First-principles data

RbTl₂PuCl₆ in P2₁/c, monoclinic was studied in r2SCAN+U, where its mean Bader effective charge Q_B of Rb equals 0.88 e, its mean Bader effective charge Q_B of Tl equals 0.77 e, its mean Bader effective charge Q_B of Pu equals 2.07 e and its mean Bader effective charge Q_B of Cl equals -0.75 e.